1. clean RuAl(110), surface Al atom (bonded to 6 Ru and 4 Al, and to Cl of the adsorbate; level with the adsorbate-free surface's top heavy atom) beside reacted AlMeCl2 (split into CH3AlCl (on Ru) and Cl (on Al and Ru)), θ = 1.00 nm⁻²: r2SCAN ΔSCF on r2SCAN+rVV10 geometries (remark: its lab check passed, but had no case like this; other products may be lower) EB(Al 2p3/2) − EB(substrate Al 2p3/2) 0.82 eV, Al 2p3/2 CLS in the initial-state approximation, relative to the substrate peak 0.88 eV, final-state relaxation term in BE(Al 2p3/2) − BE(substrate Al 2p3/2) -0.06 eV
2. beta-gallium sesquioxide, Ca_Ga defect, Ga_oct site, q = -1, 1×10²⁰ defects cm⁻³, T = 300 K, RTA without phonon-electron scattering: HSE06 (partly with r2SCAN force constants) + T-matrix and Boltzmann transport (remark: the same calculation in r2SCAN missed its lab check on dopants that give free carriers; the defect's scattering is probably a little low) 50% accumulation frequency of the lattice thermal conductivity 2.1 THz, phonon mean free path Λ corresponding to a normalized cumulative thermal conductivity of 50% 73 nm
3. chlorine-terminated silicon (111) surface (one Cl per topmost atom) after replacing 5.2 chlorine atoms per square nanometer with fluorine, recoil ejection of F from the surface, PKA: F with 1 F–Si bond to the surface, depth from topmost atom: 0.45 Å, E_PKA = 6.719 eV, direction: outward normal, cell: 1.15 nm², temperature: 0 K, one trajectory: r2SCAN molecular dynamics magnetisation integrated within the F's atomic spheres at t = 6.86 fs 0.00 μ_B, magnetisation integrated within the F's atomic spheres at t = 15.32 fs 0.00 μ_B, magnetisation integrated within the F's atomic spheres at t = 24.36 fs 0.00 μ_B, magnetisation integrated within the F's atomic spheres at t = 38.51 fs 0.52 μ_B, magnetisation integrated within the F's atomic spheres at t = 56.6 fs 0.56 μ_B
4. bare Mo(110), C atom (bonded to H, N and C, and to Mo of the surface; one of 2 alike) of intact adsorbed 1,3-dimethylimidazol-2-ylidene, coverage 0.89 per nm²: r2SCAN ΔSCF on r2SCAN+rVV10 geometries (remark: not checked against measurements) core-level C 1s binding-energy shift (relative to C bonded to H, C and N in gaseous IMe, after adding the adsorbate-free surface's work function) -1.12 eV, initial-state part of the C 1s shift (relative to C bonded to H, C and N in gaseous IMe, after adding the adsorbate-free surface's work function) 1.93 eV, final-state (screening) part of the C 1s shift (relative to C bonded to H, C and N in gaseous IMe, after adding the adsorbate-free surface's work function) -3.05 eV
5. a shorted capacitor of wurtzite Zn0.67Mg0.33O (0001) between Ir(111) electrodes, 8 cation planes thick, ordered alloy with zigzag chains of the rarer cation, fcc Ir strained to fit the film, abrupt single-domain model: HSE06 band edges on the r2SCAN+rVV10 line-up (remark: this method missed its lab check; a band edge is near the Fermi level in r2SCAN+rVV10, so carriers may spill into the film) conduction-band offset from the electrode Fermi level (P away from the interface) 0.46 eV, conduction-band offset from the electrode Fermi level (P toward the interface) 1.38 eV, φBp at the interface where P points from the electrode into the film 2.99 eV, Φp (P pointing toward the interface) 2.06 eV
6. a free-standing (010) film of 6 cation layers cut from polar orthorhombic (Pca21) Hf0.5Zr0.5O2, polar axis c, Hf and Zr in alternate planes, at +1.5% biaxial strain, bare: HSE06 on r2SCAN+rVV10 geometries (remark: not checked against measurements; it may have no barrier to the lower form; only metastable; the k-mesh can miss a band edge) ionization energy averaged over both surfaces 8.12 eV, Eea averaged over the two sides 2.98 eV, computed VBM–CBM gap (counting any surface states) 5.14 eV
7. cyclo[C(CH2CH3)(SiCl3)CHCHCHCH]_ads → cyclo[C(CH2CH3)(SiCl2)CHCHCHCH]_ads + Cl_ads at the Ni/Si-terminated NiSi(111) surface: harmonic transition-state theory on rev-vdW-DF2 (remark: this method missed its lab check on barriers) log10 of the forward rate constant in s⁻¹ at 200 °C -0.3, log10 of the forward rate constant in s⁻¹ at 300 °C 2.1, log10 of the forward rate constant in s⁻¹ at 400 °C 3.7, lg(k_rev/s⁻¹) at 300 °C, site-normalised, unit coverages -9.9, reactive sticking coefficient at 300 °C (log10) -2.7
8. α-quartz SiO2 [P3221], C on Si's site next to interstitial Li, charge -1, C1 symmetry, atom: the defect's C, with 2 O as neighbours: DFT-r2SCAN O–C–O bond angle 105 degrees